Simulation summary

- SnSi7C8 (P3m1), -1.2% biaxial strain in the (0001) plane: GFN1-xTB (tight binding) hole effective mass mh* harmonically averaged over directions 1.226 m_0, strain energy Es 5.216 meV per atom, mean in-plane normal stress in the tension-positive convention -6.164 GPa